DFT results

According to ωB97X-D3(BJ), gaseous SrCl⁺ (singlet, cation of: strontium monochloride) has a ZPE of 0.024 eV and a harmonic wave number ν̃_harm of 384 1/cm.